Calculated properties

cobalt (Co) (P6_3/mmc, No. 194), [10-11] tensile deformation with full transverse and shear relaxation; DFT-PBEsol; shortest interatomic distance d(Co–Co) at the highest stress for pairs that were neighbours before straining 2.39 Å; length of the longest original Co–Co bond at the stress maximum 2.66 Å